DFT results

* isolated system of one neutral iron atom and one neutral gallium atom, lowest state found, referenced to the free atoms: scalar-relativistic LDA (remark: not checked against measurements) V(r = 2 Å) -2.158 eV, V(r = 2.2 Å) -2.678 eV